Compound; System; Method; Remark; Longest Mo-C bond length in the adsorbate [Å]
Mo(cyclo[CCHCHCHCHCH])* on Mo(321) precovered by C (7.2 per nm²); 1.11 nm² cell; rev-vdW-DF2; "the surface itself rearranges; the layer rearranges into a higher form than its reference, and a lower one may exist"; 2.64